Calculated properties

* Zr2Pd2LiAg (No. 38): LDA (remark: doubtful: it includes the strain energy of another functional's geometry) E_mix (ref. ZrPdAg and ZrPdLi, both I4mm) -19.91 meV atom⁻¹
* Zr4Pd4Li3Ag (No. 44): HSE06 (remark: doubtful: the cell and its end members may not have kept one structure) E_mix (ref. ZrPdAg and ZrPdLi, both I4mm) -11.55 meV atom⁻¹
* Zr4Pd4LiAg3 (No. 44): r2SCAN+SOC (remark: doubtful: it includes the strain energy of another functional's geometry) E_mix (ref. ZrPdAg and ZrPdLi, both I4mm) -10.16 meV atom⁻¹